{"compound": "GaAs(100) (2×2) with As-dimer termination, one H on each dimer", "system": "etch step *AsH + HI(g) → I (on 2 Ga) + *AsH-H (HI splitting its H-I bond), 1.28 nm² cell", "method": "r²SCAN+rVV10", "new arsenic–hydrogen bond length in the product [Å]": 1.52}